{"compound": "SiC", "space_group": "P-6m2", "method": "PET-OMat-S (machine-learned potential)", "E − E(R3m) [meV per atom]": 1317}